{"formula": "a-InGaZnO4 cooled at a rate of 3 × 10¹² K/s", "case": "O atom (neighbours Ga at 1.96 Å (which has 4 O), Ga at 1.96 Å (4 O), Zn at 2.13 Å (5 O), In at 2.30 Å (6 O); 2.68 Å from the defect) at an O vacancy (charge +1; the missing O was bonded to 1 In, 1 Ga and 2 Zn; nearest metals In at 1.7 Å, Ga at 2.0 Å, Zn at 2.3 Å, Zn at 2.6 Å and Ga at 3.5 Å)", "xc": "r2SCAN", "remark": "not checked against measurements; a learned potential made the glass; this form is never the stable one in HSE06", "isotropic ¹⁷O hyperfine coupling [MHz]": -32.2, "principal ¹⁷O hyperfine value (smallest in size) [MHz]": -24.1, "principal ¹⁷O hyperfine value (middle in size) [MHz]": -24.3, "principal ¹⁷O hyperfine value (largest in size) [MHz]": -48.2}